Computed values

Experimentally, SrO (Fm-3m) has a band gap of 5.8 eV.
Q: What does HSE06 give for strontium oxide (SrO) (P63/mmc, hexagonal)?
A: The computed energy band gap is 4.03 eV.

Q: What does r2SCAN give for Ta2WCN2 (P3m1, trigonal)?
A: The computed energy band gap is 0.00 eV.